{"compound": "ScZrCoRu intermetallic", "space_group": "P4mm, #99", "method": "r2SCAN meta-GGA", "net magnetic moment [μB per atom]": 0.10}
{"compound": "potassium heptafluoroprotactinate(V)", "space_group": "C2/c, #15", "method": "r2SCAN meta-GGA", "electrons per atom (filled shells, F 2p)": 5.5, "band centre from the valence band top (filled shells, F 2p) [eV]": -1.35}
{"compound": "Gd2H4Te", "space_group": "R-3m", "system": "155Gd Mössbauer spectrum", "method": "r2SCAN meta-GGA", "isomer shift against a source in SmPd3 (Gd) [mm/s]": 0.58, "quadrupole coupling (Gd) [mm/s]": 2.41, "field gradient Vzz (Gd) [×10²¹ V/m²]": 5.48, "field gradient's asymmetry (Gd)": 0.02}
{"compound": "CaCu2Au4 intermetallic", "space_group": "I4/mmm, #139", "method": "r2SCAN meta-GGA", "resistivity times mean free path along worst axis [×10⁻¹⁶ Ω m²]": 13.9}
{"compound": "LuRu4B4 (lutetium ruthenium boride)", "space_group": "I41/acd, #142", "method": "r2SCAN meta-GGA", "elastic constant (C11) [GPa]": 427, "elastic constant (C12) [GPa]": 172, "elastic constant (C13) [GPa]": 187, "elastic constant (C33) [GPa]": 414, "elastic constant (C44) [GPa]": 111, "elastic constant (C66) [GPa]": 92.3}
{"compound": "ScVCu4Zn2", "space_group": "P4/mmm", "method": "r2SCAN meta-GGA", "resistivity times mean free path along worst axis [×10⁻¹⁶ Ω m²]": 30.2}
{"compound": "RhPt intermetallic", "space_group": "R-3m, #166", "method": "r2SCAN meta-GGA", "mean Bader basin volume (Rh) [Å³]": 13.7, "mean Bader basin volume (Pt) [Å³]": 15.4}
{"compound": "elpasolite cesium sodium lanthanum bromide", "space_group": "Fm-3m, #225", "method": "r2SCAN+rVV10", "bulk over shear modulus": 1.93, "longitudinal sound speed [km/s]": 2.86, "transverse sound speed [km/s]": 1.58, "mean sound speed [km/s]": 1.76, "Debye temperature [K]": 156, "minimum lattice thermal conductivity [W/(m K)]": 0.30}
{"compound": "Sr2Ru7B8 (strontium ruthenium boride)", "space_group": "P42/m, #84", "method": "r2SCAN meta-GGA", "formation energy [eV per atom]": -0.43}
{"compound": "Ca3Zn2Ga2 intermetallic", "space_group": "Pbcm, #57", "method": "r2SCAN meta-GGA", "nearest neighbours (Zn–Ga) [Å]": 2.58, "nearest neighbours (Ca–Ga) [Å]": 3.08}
{"compound": "C15H20N2O2", "space_group": "C2, #5", "method": "r2SCAN+rVV10 shifted to the HSE06 gap", "refractive index at 589 nm (along b)": 1.66, "refractive index at 589 nm (at 47° from a)": 1.77, "refractive index at 589 nm (at 23° from c)": 1.80}
{"compound": "Ti6GaSb2 (titanium gallium antimonide)", "space_group": "P-62m, #189", "method": "r2SCAN meta-GGA", "absorption of a small sphere in water (400 to 700 nm) [μm²/μm³]": 15, "absorption of a small sphere in water (700 to 1350 nm) [μm²/μm³]": 4.6}
{"compound": "Y6CO2N3", "space_group": "C2/m, #12", "method": "r2SCAN meta-GGA", "colour CIELAB (L*)": 50, "colour CIELAB (a*)": -1, "colour CIELAB (b*)": 2, "colour CIELAB (C*)": 2}
{"compound": "DyNiSi2 (dysprosium nickel silicide)", "space_group": "Cmcm, #63", "method": "r2SCAN meta-GGA", "reflectance (450 nm) [%]": 46, "reflectance (550 nm) [%]": 50, "reflectance (633 nm) [%]": 48, "reflectance (650 nm) [%]": 48}
{"compound": "C7H7N3", "space_group": "Pca21", "method": "r2SCAN+rVV10", "mean Bader basin volume (C) [Å³]": 10.1, "mean Bader basin volume (H) [Å³]": 4.8, "mean Bader basin volume (N) [Å³]": 17.5}
{"compound": "Zr2NiP2 (zirconium nickel phosphide)", "space_group": "P63/mmc, #194", "method": "r2SCAN meta-GGA", "mean Bader charge (Zr) [e]": 1.72, "mean Bader charge (Ni) [e]": -0.45, "mean Bader charge (P) [e]": -1.49}
{"compound": "CeCu2Sn2 intermetallic", "space_group": "P4/nmm, #129", "method": "r2SCAN meta-GGA", "electrons per atom (filled shells, Sn 5s)": 1.4, "band centre from the Fermi level (filled shells, Sn 5s) [eV]": -7.67, "electrons per atom (filled shells, Sn 5p)": 3.0, "band centre from the Fermi level (filled shells, Sn 5p) [eV]": -2.92}
{"compound": "SrRhAl5", "space_group": "P4/mmm", "method": "r2SCAN meta-GGA", "nearest neighbours (Rh–Al) [Å]": 2.56, "nearest neighbours (Sr–Al) [Å]": 3.09}
{"compound": "La4O3N", "space_group": "Pm-3m, #221", "method": "r2SCAN meta-GGA", "wavelength (dip in reflectance) [nm]": 430, "reflectance (dip in reflectance) [%]": 8}
{"compound": "K2AgFeCl6 (potassium silver iron chloride)", "space_group": "P21/c, #14", "method": "HSE06 hybrid DFT", "calculated band gap [eV]": 2.16}
{"compound": "Mg2Pd5As2 (magnesium palladium arsenide)", "space_group": "P4/mmm, #123", "method": "r2SCAN meta-GGA", "reflectance (450 nm) [%]": 55, "reflectance (550 nm) [%]": 60, "reflectance (633 nm) [%]": 67, "reflectance (650 nm) [%]": 67}
{"compound": "CuTi6N4", "space_group": "Cmcm", "method": "r2SCAN meta-GGA", "states at the Fermi level [per eV per atom]": 0.44}
{"compound": "MoO2(NO3)2", "space_group": "P21/c", "method": "r2SCAN+rVV10 shifted to the HSE06 gap", "refractive index at 589 nm (at 22° from c)": 1.90, "refractive index at 589 nm (along b)": 1.93, "refractive index at 589 nm (at 44° from a)": 2.01}
{"compound": "TiCoPdCu intermetallic", "space_group": "P4mm, #99", "method": "r2SCAN meta-GGA", "net magnetic moment [μB per atom]": 0.00}